Calculated properties

Compound & Space group & System & Functional & Remark & Result \\
\hline
Sc4NiIn3 & P4/mmm & Ga substituting for In (site 1 of 2), 1 in 12 & r2SCAN+rVV10 & doubtful & total spin magnetic moment of the cell 3.739 Bohr magnetons \\
BaLaF$_5$ & C2/c & neutral Cu interstitial defect (Cu$_{\mathrm{i}}$), 28-atom simulation cell & DFT-PBEsol & - & total spin magnetic moment of the cell 1 Bohr magnetons; maximum spin magnetic moment on a single atom 0.158 Bohr magnetons \\
ordered In$_{0.4}$Al$_{0.6}$P & I-4m2 & Sn replacing P (Sn$_{\mathrm{P}}$) (next to 4 In), substitution level 1/25 & r2SCAN+D3(BJ)-ATM & - & total spin magnetic moment of the cell 1 Bohr magnetons; maximum spin magnetic moment on a single atom 0.163 Bohr magnetons \\
CdCN$_2$ (cadmium carbodiimide) & R-3m & Cr replacing Cd (Cr$_{\mathrm{Cd}}$), substitution level 1/8 & PBEsol+SOC & - & total spin magnetic moment of the cell 4.001 Bohr magnetons; maximum spin magnetic moment on a single atom 3.470 Bohr magnetons; max. abs. orbital moment on a single atom 0.042 Bohr magnetons \\
MgTa$_2$N$_4$ & Cmcm & neutral N monovacancy (V$_{\mathrm{N}}$) (next to 4 Ta), 42-atom simulation cell & PBEsol0 & doubtful & total spin magnetic moment of the cell 0.500 Bohr magnetons; maximum spin magnetic moment on a single atom 0.032 Bohr magnetons \\
RbKZnGe & Amm2 & Ba replacing K (Ba$_{\mathrm{K}}$), substitution level 1/8 & r2SCAN+rVV10 & doubtful & total spin magnetic moment of the cell 0.000 Bohr magnetons; maximum spin magnetic moment on a single atom 0.000 Bohr magnetons \\
NaCrSe2 & R3m & Cl substituting for Se (site 2 of 2), 1 in 14 & TASK & - & total spin magnetic moment of the cell 22 Bohr magnetons; maximum spin magnetic moment on a single atom 3.647 Bohr magnetons \\
BSeS & P-1 & Sb replacing Se (Sb$_{\mathrm{Se}}$), substitution level 1/12 & rVV10 & - & total spin magnetic moment of the cell 1 Bohr magnetons; maximum spin magnetic moment on a single atom 0.156 Bohr magnetons \\
KCaAs & P4/nmm & neutral As monovacancy (V$_{\mathrm{As}}$), 24-atom simulation cell & TASK & - & total spin magnetic moment of the cell 1 Bohr magnetons; maximum spin magnetic moment on a single atom 0.042 Bohr magnetons \\
cubic thallium manganese trichloride & - & Fe replacing Mn (Fe$_{\mathrm{Mn}}$), substitution level 1/6 & DFT-r2SCAN & - & total spin magnetic moment of the cell 1 Bohr magnetons; maximum spin magnetic moment on a single atom 4.482 Bohr magnetons \\
TiRuO$_3$ & R-3 & neutral Ti monovacancy (V$_{\mathrm{Ti}}$), 40-atom simulation cell & OFR2 & - & total spin magnetic moment of the cell 2.001 Bohr magnetons; maximum spin magnetic moment on a single atom 0.813 Bohr magnetons \\
TaTe$_4$ (tantalum tetratelluride) & C2/c & Co replacing Ta (Co$_{\mathrm{Ta}}$), substitution level 1/6 & TM & doubtful: the moment doesn't fit the electron count, so bands are partly filled on this k-mesh & total spin magnetic moment of the cell 2.981 Bohr magnetons; maximum spin magnetic moment on a single atom 1.909 Bohr magnetons \\
In6GaPAs6 & Imm2 & Mg substituting for In (site 4 of 6), 1 in 12 & r2SCAN50 & doubtful & total spin magnetic moment of the cell 0.000 Bohr magnetons; maximum spin magnetic moment on a single atom 0.000 Bohr magnetons \\
chalcostibite copper antimony disulphide & - & Ti replacing Cu (Ti$_{\mathrm{Cu}}$), substitution level 1/8 & r2SCAN+rVV10 & doubtful: the moment doesn't fit the electron count, so bands are partly filled on this k-mesh & total spin magnetic moment of the cell 0.778 Bohr magnetons; maximum spin magnetic moment on a single atom 0.614 Bohr magnetons \\
LiScRhSb & F-43m & neutral Rh on the Li site (Rh$_{\mathrm{Li}}$), 64-atom simulation cell & DFT-HSE06 & - & total spin magnetic moment of the cell 2 Bohr magnetons; maximum spin magnetic moment on a single atom 0.935 Bohr magnetons \\
Cd$_5$OS$_4$ & I-4m2 & P replacing S (P$_{\mathrm{S}}$) (site 2 of 2), substitution level 1/12 & DFT-r2SCAN & - & total spin magnetic moment of the cell 1 Bohr magnetons; maximum spin magnetic moment on a single atom 0.405 Bohr magnetons \\
rhombohedral BiFeO3 & R3c & In substituting for Fe, 1 in 8 & DFT-r2SCAN & - & total spin magnetic moment of the cell 5 Bohr magnetons; maximum spin magnetic moment on a single atom 3.915 Bohr magnetons \\
In$_5$Ga$_2$P$_4$As$_3$ & Cm & O replacing P (O$_{\mathrm{P}}$) (site 3 of 4), substitution level 1/12 & DFT-r2SCAN & doubtful: the moment doesn't fit the electron count, so bands are partly filled on this k-mesh & total spin magnetic moment of the cell 0.775 Bohr magnetons; maximum spin magnetic moment on a single atom 0.046 Bohr magnetons \\
ordered In$_{0.5}$Ga$_{0.5}$P$_{0.5}$Sb$_{0.5}$ & P-4m2 & Si replacing Sb (Si$_{\mathrm{Sb}}$) (next to 4 Ga), substitution level 1/8 & DFT-HSE06 & doubtful & total spin magnetic moment of the cell 0.500 Bohr magnetons; maximum spin magnetic moment on a single atom 0.158 Bohr magnetons \\
Li$_2$VF$_6$ & P4$_2$/mnm & neutral Li monovacancy (v$_{\mathrm{Li}}$), 36-atom simulation cell & DFT-r2SCAN & - & total spin magnetic moment of the cell 3 Bohr magnetons; maximum spin magnetic moment on a single atom 0.834 Bohr magnetons \\
Na$_5$CuO$_2$Te & P4/mmm & Sb replacing Te (Sb$_{\mathrm{Te}}$), substitution level 1/4 & DFT-PBEsol & doubtful & total spin magnetic moment of the cell 0.333 Bohr magnetons; maximum spin magnetic moment on a single atom 0.162 Bohr magnetons \\
La$_3$AgO$_6$ & P2/m & Ra replacing La (Ra$_{\mathrm{La}}$) (6-fold site), substitution level 1/12 & r2SCAN+D3(BJ) & - & total spin magnetic moment of the cell 0.980 Bohr magnetons; maximum spin magnetic moment on a single atom 0.119 Bohr magnetons \\
Tl5F3Br2 & C2/m & S substituting for Br, 25% S & DFT-r2SCAN & doubtful & total spin magnetic moment of the cell 0.998 Bohr magnetons; maximum spin magnetic moment on a single atom 0.260 Bohr magnetons \\
rhombohedral lanthanum aluminum oxide & - & Mo replacing Al (Mo$_{\mathrm{Al}}$), substitution level 1/8 & DFT-PBEsol & - & total spin magnetic moment of the cell 3.001 Bohr magnetons; maximum spin magnetic moment on a single atom 2.111 Bohr magnetons \\
HfAsO4F & C2/m & neutral As interstitial, 28-atom cell & WC & - & total spin magnetic moment of the cell 1 Bohr magnetons; maximum spin magnetic moment on a single atom 0.325 Bohr magnetons \\
CuNO$_3$ (cuprous nitrate) & R-3c & Si replacing N (Si$_{\mathrm{N}}$), substitution level 1/8 & N12 & - & total spin magnetic moment of the cell 0.999 Bohr magnetons; maximum spin magnetic moment on a single atom 0.135 Bohr magnetons \\
Tl3FeCl5 & Fmmm & Mn substituting for Tl (9-fold site), 1 in 12 & DFT-r2SCAN & - & total spin magnetic moment of the cell 20 Bohr magnetons; maximum spin magnetic moment on a single atom 4.426 Bohr magnetons \\
wurtzite magnesium selenide & P6$_3$mc & Bi replacing Se (Bi$_{\mathrm{Se}}$), substitution level 1/36 & r2SCAN0 & - & total spin magnetic moment of the cell 1 Bohr magnetons; maximum spin magnetic moment on a single atom 0.350 Bohr magnetons \\
orthorhombic CaGe$_2$O$_5$ & - & Ag replacing Ca (Ag$_{\mathrm{Ca}}$), substitution level 1/4 & MGGAC & - & total spin magnetic moment of the cell 0.979 Bohr magnetons; maximum spin magnetic moment on a single atom 0.534 Bohr magnetons \\
Ni3V2O8 & Cmce & Ir substituting for V, 1 in 4 & DFT-r2SCAN & - & total spin magnetic moment of the cell 12 Bohr magnetons; maximum spin magnetic moment on a single atom 1.633 Bohr magnetons \\
La$_3$NiInSbS$_6$ & P1 & near pair & SOGGA & not the ground state; doubtful: the moment doesn't fit the electron count, so bands are partly filled on this k-mesh & total spin magnetic moment of the cell 3.761 Bohr magnetons; maximum spin magnetic moment on a single atom 1.157 Bohr magnetons \\
cubic Y2O3 & Ia-3 & Pb substituting for Y (site 1 of 2), 1 in 16 & vdW-DF-cx & - & total spin magnetic moment of the cell 1 Bohr magnetons; maximum spin magnetic moment on a single atom 0.221 Bohr magnetons \\